First-principles data

According to transition-state theory on optB88-vdW//r2SCAN+rVV10, the reaction Mo(cht)(CO)3 → Mo(cht)(CO)2* + CO (Mo(cht)(CO)3 = tricarbonyl(cycloheptatriene)molybdenum) on amorphous HfO₂ with 6.7×10¹⁴ OH/cm² (1.19 nm² surface unit cell, gas-phase pressure of 10 Pa) (remark: not checked against measurements; one patch of a glass that a learned potential made) has a Arrhenius activation energy of desorption of the gaseous product (250 °C) of 0.20 eV and a log10 of the rate constant of desorption of the gaseous product in s⁻¹ (250 °C) of 12.0. According to transition-state theory on optB88-vdW//r2SCAN+rVV10, the reaction O-H* + HfCl4 → O-HfCl3* + HCl at a full inhibitor layer of trimethoxy(propyl)silane (bound by Si(nPr)(OMe)3 + H* → SiC5H13O2* + CH4O; 2.0 per nm²), less one molecule per cell, on amorphous WO₃, OH coverage 4.1 nm⁻² (native WOx model) (1.46 nm² surface unit cell, gas-phase pressure of 10 Pa) (remark: not checked against measurements; one patch of a glass that a learned potential made; other bonds change too; with estimated vibrations) has a Arrhenius activation energy of desorption of the gaseous product (250 °C) of 0.37 eV and a log10 of the rate constant of desorption of the gaseous product in s⁻¹ (250 °C) of 12.4. At the transition-state theory on optB88-vdW//r2SCAN+rVV10 level, the reaction F* + Hf(MeCp)2Me(OMe) → OMe* + Hf(MeCp)2MeF (Hf(MeCp)2Me(OMe) = methoxo(methyl)bis(methylcyclopentadienyl)hafnium) on amorphous Al₂O₃ surface with 7.2 F atoms per nm² (2.22 nm² surface unit cell, gas-phase pressure of 10 Pa) (remark: not checked against measurements; one patch of a glass that a learned potential made; the slab has a lower form) shows a Arrhenius activation energy of desorption of the gaseous product (250 °C) of 1.26 eV and a log10 of the rate constant of desorption of the gaseous product in s⁻¹ (250 °C) of 7.1. At the transition-state theory on optB88-vdW//r2SCAN+rVV10 level, the reaction O-H* + Ti(NMe2)4 → O-Ti(NMe2)3* + HNMe2 (Ti(NMe2)4 = tetrakis(dimethylamido)titanium) on disordered RuO₂ layer on Ru(0001), with 3.8 OH per nm² (a model of ruthenium's native oxide) (1.57 nm² surface unit cell, gas-phase pressure of 10 Pa) (remark: not checked against measurements; its electronic state is in doubt; one patch of a glass that a learned potential made) shows a Arrhenius activation energy of desorption of the gaseous product (250 °C) of 0.88 eV and a log10 of the rate constant of desorption of the gaseous product in s⁻¹ (250 °C) of 10.6. At the transition-state theory on HSE06-D3(BJ)//r2SCAN+rVV10 level, the reaction [C4H9O3P]H* + Ru(EtCp)2 → [C4H9O3P]Ru(EtCp)* + EtCpH (Ru(EtCp)2 = bis(ethylcyclopentadienyl)ruthenium) at a full inhibitor layer of butylphosphonic acid (bound by BuPO3H2 → PC4H10O3* + H*; 2.8 per nm²) on wurtzite CoO(0001) with 5.7 bridging OH per nm² (a model of native cobalt oxide) (1.40 nm² surface unit cell, gas-phase pressure of 10 Pa) (remark: not checked against measurements; the separated products may be too high; with estimated vibrations) shows a Arrhenius activation energy of desorption of the gaseous product (250 °C) of 1.33 eV and a log10 of the rate constant of desorption of the gaseous product in s⁻¹ (250 °C) of 6.2. According to transition-state theory on r2SCAN+rVV10, the reaction C4H7O2* + H2 → nPrCOOH + H* at a full inhibitor layer of butanoic acid (bound by nPrCOOH + OH* → C4H7O2* + H2O; 3.4 per nm²) on amorphous SiO₂ with 4.1×10¹⁴ OH/cm² (1.45 nm² surface unit cell, gas-phase pressure of 10 Pa) (remark: this method missed its lab check on layers' densities and losses; one patch of a glass that a learned potential made; the slab has a lower form) has a Arrhenius activation energy of desorption of the gaseous product (250 °C) of 0.75 eV, a log10 of the prefactor of desorption of the gaseous product in s⁻¹ (250 °C) of 17.6 and a log10 of the rate constant of desorption of the gaseous product in s⁻¹ (250 °C) of 10.3. According to transition-state theory on rev-vdW-DF2//r2SCAN+rVV10, the reaction [C2H3O2]* + Ru(acac)2(CO)2 → [C2H3O2]Ru(acac)2(CO)* + CO (Ru(acac)2(CO)2 = bis(acetylacetonato)dicarbonylruthenium) at a full inhibitor layer of acetic acid (bound by AcOH → C2H3O2* + ½ H2; 7.6 per nm²) on bare ruthenium(0001) (1.57 nm² surface unit cell, gas-phase pressure of 10 Pa) (remark: not checked against measurements; with estimated vibrations) has a Arrhenius activation energy of desorption of the gaseous product (250 °C) of 0.34 eV and a log10 of the rate constant of desorption of the gaseous product in s⁻¹ (250 °C) of 12.1. According to transition-state theory on r2SCAN+rVV10, the reaction Ru(dmbd)(CO)3 → Ru(dmbd)(CO)2* + CO (Ru(dmbd)(CO)3 = tricarbonyl(2,3-dimethylbutadiene)ruthenium) on Si0.5Ge0.5(100)-(2×1), with one H on each dimer atom (1.22 nm² cell, gas at 10 Pa) (remark: not checked against measurements; one random arrangement of the alloy; with estimated vibrations) has a Arrhenius activation energy of desorption of the gaseous product (250 °C) of 0.06 eV, a log10 of the prefactor of desorption of the gaseous product in s⁻¹ (250 °C) of 12.5 and a log10 of the rate constant of desorption of the gaseous product in s⁻¹ (250 °C) of 11.9. According to transition-state theory on optB88-vdW//r2SCAN+rVV10, the reaction [C2H2N3]* + Ru(tmm)(CO)3 → [C2H2N3]Ru(tmm)(CO)2* + CO (Ru(tmm)(CO)3 = tricarbonyl(trimethylenemethane)ruthenium) at a full inhibitor layer of 1,2,4-triazole (bound by triazole → C2H2N3* + ½ H2; 5.4 per nm²) on bare copper(111) (1.48 nm² surface unit cell, gas-phase pressure of 10 Pa) (remark: not checked against measurements; with estimated vibrations) has a Arrhenius activation energy of desorption of the gaseous product (250 °C) of 0.33 eV and a log10 of the rate constant of desorption of the gaseous product in s⁻¹ (250 °C) of 11.3. At the transition-state theory on r2SCAN+rVV10 level, the reaction C4H10O3P* + H2O → BuPO3H2 + OH* at a full inhibitor layer of butylphosphonic acid (bound by BuPO3H2 → PC4H10O3* + ½ H2; 5.4 per nm²) on bare Co(0001) (1.47 nm² cell, gas at 10 Pa) (remark: this method missed its lab check on layers' densities and losses; a structure isn't fully relaxed) shows a Arrhenius activation energy of desorption of the gaseous product (250 °C) of 1.27 eV, a log10 of the prefactor of desorption of the gaseous product in s⁻¹ (250 °C) of 22.1 and a log10 of the rate constant of desorption of the gaseous product in s⁻¹ (250 °C) of 9.9. According to transition-state theory on HSE06-D3(BJ)//r2SCAN+rVV10, the reaction Ru(dmpd)* + H2 → RuH* + Hdmpd on Cu2O(100) with 5.6 bridging OH per nm² (a model of copper's native oxide), carrying the product of O-H* + Ru(dmpd)2 → O-Ru(dmpd)* + Hdmpd (1.43 nm² cell, gas at 10 Pa) (remark: not checked against measurements; the precursor's own reaction is doubtful; the reference surface relaxed to a lower form) has a Arrhenius activation energy of desorption of the gaseous product (250 °C) of 2.37 eV and a log10 of the rate constant of desorption of the gaseous product in s⁻¹ (250 °C) of -2.2. At the transition-state theory on r2SCAN+rVV10 level, the reaction [C4H9O3P]H* + Hf(NMe2)4 → [C4H9O3P]Hf(NMe2)3* + HNMe2 (Hf(NMe2)4 = tetrakis(dimethylamido)hafnium) at a full inhibitor layer of butylphosphonic acid (bound by BuPO3H2 → PC4H10O3* + ½ H2; 4.8 per nm²), less one molecule per cell, on bare platinum(111) (1.67 nm² surface unit cell, gas-phase pressure of 10 Pa) (remark: not checked against measurements; an upper limit; the reference layer relaxed to a lower form; with estimated vibrations) shows a Arrhenius activation energy of desorption of the gaseous product (250 °C) of 1.25 eV, a log10 of the prefactor of desorption of the gaseous product in s⁻¹ (250 °C) of 17.5, a log10 of the rate constant of desorption of the gaseous product in s⁻¹ (250 °C) of 5.4 and a log10 of the reaction probability per collision (250 °C) of 0.0.